r²SCAN gives CdHg3Zn3Te7 [R3m] an E_f of -0.4 eV/atom.